Calculated properties

r2SCAN run on Pt6MoTa (space group Pmm2) finished: Re(ε) at 633 nm = 10, ε2 at 633 nm = 33
r²SCAN+rVV10 run on Ac2C2I (space group C2/c) finished: Re(ε) at 633 nm = 4.9, ε2 at 633 nm = 8.9
r2SCAN run on Mo5V4 (space group C2/m) finished: Re(ε) at 633 nm = -1.3, ε2 at 633 nm = 29
r2SCAN run on VGeAs (space group P4/nmm) finished: Re(ε) at 633 nm = 22, ε2 at 633 nm = 24
r2SCAN run on ZnZr3C (space group Cmcm) finished: Re(ε) at 633 nm = -1.5, ε2 at 633 nm = 14
r2SCAN run on Ba2MgZn4Ge3 (space group P-4m2) finished: Re(ε) at 633 nm = 4.4, ε2 at 633 nm = 20
r2SCAN run on TaNb2Ga2 (space group P4/mbm) finished: Re(ε) at 633 nm = 3.9, ε2 at 633 nm = 19
r2SCAN run on La2RhIr4B4 (space group Fmmm) finished: Re(ε) at 633 nm = 7.8, ε2 at 633 nm = 17
r2SCAN run on eta-Al2NiTi3O finished: Re(ε) at 633 nm = -0.60, ε2 at 633 nm = 18
r2SCAN run on La2ScSnO (space group P4/mmm) finished: Re(ε) at 633 nm = 2.5, ε2 at 633 nm = 14
r2SCAN run on AuCuY (space group P-6m2) finished: Re(ε) at 633 nm = -12, ε2 at 633 nm = 9.0
r²SCAN+rVV10 run on BaAu4SnSb2 (space group P4/mmm) finished: Re(ε) at 633 nm = -3.8, ε2 at 633 nm = 25
r²SCAN+rVV10 run on CdHgTeS (space group R3m) finished: Re(ε) at 633 nm = 10, ε2 at 633 nm = 2.9
r2SCAN run on Sc6Se2S3 (space group C2/m) finished: Re(ε) at 633 nm = -6.9, ε2 at 633 nm = 13
r2SCAN run on AlIn2Au4Ba (space group R-3m) finished: Re(ε) at 633 nm = -6.5, ε2 at 633 nm = 22
r2SCAN run on Sn2RhNi (space group Pnnm) finished: Re(ε) at 633 nm = -6.4, ε2 at 633 nm = 11
r2SCAN run on Ru2Sn3 (space group P-4c2) finished: Re(ε) at 633 nm = 15, ε2 at 633 nm = 20
r2SCAN run on La2AgZn3Ga4 (space group P-4m2) finished: Re(ε) at 633 nm = -1.7, ε2 at 633 nm = 23
r2SCAN run on Ga4AgMg (space group F-43m) finished: Re(ε) at 633 nm = -28, ε2 at 633 nm = 15
r2SCAN run on IrRuNb6 (space group Pm-3) finished: Re(ε) at 633 nm = -4.5, ε2 at 633 nm = 38
r2SCAN run on ZnTaZr2 (space group Pmmm) finished: Re(ε) at 633 nm = -4.9, ε2 at 633 nm = 24
r2SCAN run on YIrB4 (space group Pbam) finished: Re(ε) at 633 nm = 8.1, ε2 at 633 nm = 9.5
r2SCAN run on MgHf2ZrIr4 (space group R-3m) finished: Re(ε) at 633 nm = 0.41, ε2 at 633 nm = 13
r2SCAN run on Au3Sr2Ba2 (space group I213) finished: Re(ε) at 633 nm = -10, ε2 at 633 nm = 8.3